orthorhombic BaTb2O4 (Pnma) (600 K) was studied in r2SCAN meta-GGA, where its median phonon MFP for thermal transport equals 16 nm, its median group speed of heat-conducting phonon modes equals 2.5 km/s and its median τph (heat carriers) equals 5.8 ps.